Calculated properties

We ran ωB97M-V//ωB97X-D3(BJ) on the gas-phase ion-pair formation e⁻ + SH(NMe2) → SH⁻ + NMe2⁺ (rearranged) + e⁻ (remark: not checked against measurements) and found that its 0 K thermochemical limit for the reaction is 6.03 eV.
When the gas-phase ion-pair formation e⁻ + Cu(nacnac)(PF3) → Cu(PF3)⁻ + nacnac⁺ (rearranged) + e⁻ (nacnac: N,N'-dimethyl-2,4-pentanediiminato) is calculated with ωB97M-V//ωB97X-D3(BJ) (remark: not checked against measurements), the 0 K thermochemical limit for the reaction is 7.54 eV.
When the gas-phase dissociative electron attachment e⁻ + P(NEtMe)2(OH) → P(NEtMe)(OH)⁻ + NEtMe is calculated with PBE0-D3(BJ)//ωB97X-D3(BJ) (remark: not checked against measurements), the 0 K thermochemical limit for the reaction is 2.45 eV.
When the gas-phase dissociative electron attachment e⁻ + TeH(NHtBu) → TeH⁻ + NHtBu is calculated with CCSD(T)//ωB97X-D3(BJ) (remark: not checked against measurements), the 0 K thermochemical limit for the reaction is -0.03 eV.
When the gas-phase dissociative electron attachment e⁻ + YCl2(NMe2) → YCl2⁻ + NMe2 is calculated with ωB97M-V//ωB97X-D3(BJ) (remark: not checked against measurements), the 0 K thermochemical limit for the reaction is 2.22 eV.
When the gas-phase dissociative ionization e⁻ + ZrCl3(O2CH) → ZrCl3 + O2CH⁺ (rearranged) + 2 e⁻ is calculated with CCSD(T)//ωB97X-D3(BJ) (remark: not checked against measurements), the 0 K thermochemical limit for the reaction is 12.87 eV.
We ran CCSD(T)//ωB97X-D3(BJ) on the gas-phase dissociative ionization e⁻ + GeMe2(OMe)2 → GeMe2(OMe) + OCH3⁺ (rearranged) + 2 e⁻ (remark: not checked against measurements) and found that its 0 K thermochemical limit for the reaction is 11.34 eV.
We ran ωB97M-V//ωB97X-D3(BJ) on the gas-phase dissociative electron attachment e⁻ + Co(EtCp)(OH) → Co(OH) + EtCp⁻ (remark: not checked against measurements; spin-contaminated) and found that its 0 K thermochemical limit for the reaction is 1.76 eV.
When the gas-phase dissociative electron attachment e⁻ + Ti(NMe2)3(O2CH) → Ti(NMe2)2(O2CH) + NMe2⁻ is calculated with r2SCAN-D4//ωB97X-D3(BJ) (remark: not checked against measurements), the 0 K thermochemical limit for the reaction is 2.63 eV.
We ran B2GP-PLYP-D3(BJ)//ωB97X-D3(BJ) on the gas-phase ion-pair formation e⁻ + SeH(OSiMe3) → SeH⁻ + OSiMe3⁺ (rearranged) + e⁻ (remark: not checked against measurements) and found that its 0 K thermochemical limit for the reaction is 6.55 eV.
We ran CCSD(T)//ωB97X-D3(BJ) on the gas-phase dissociative electron attachment e⁻ + SbMe2(NHtBu) → SbMe2 + NHtBu⁻ (remark: not checked against measurements) and found that its 0 K thermochemical limit for the reaction is 1.78 eV.
When the gas-phase dissociative electron attachment e⁻ + CrCp(CO)(NO) → CrCp(CO)⁻ + NO is calculated with PBE0-D3(BJ)//ωB97X-D3(BJ) (remark: not checked against measurements; a structure keeps a stray imaginary mode), the 0 K thermochemical limit for the reaction is 1.69 eV.